Simulation summary

Crystal & Functional & Distance to the nearest Ti atom at the step's foot [Å] & Absolute value of the Hirshfeld magnetic moment at the step's foot [Bohr magnetons] \\
\hline
single Bi adatom at a type-A step edge (square microfacet) of Ti(0001) & DFT (PBEsol) & 2.85 & 0.00 \\